Computed values

With r2SCAN+rVV10, we obtain for the removal of one surface atom as MoCl5(g) on bare Mo(100) following chlorine adsorption, 10.1 × 10¹⁴ cm⁻² Cl added (cell area 0.79 nm²) (remark: not checked against measurements; an upper bound; r2SCAN+rVV10's magnetism here may be an artefact) a removal energy (at the easiest site found, with any ligands taken from the surface) of 9.16 eV.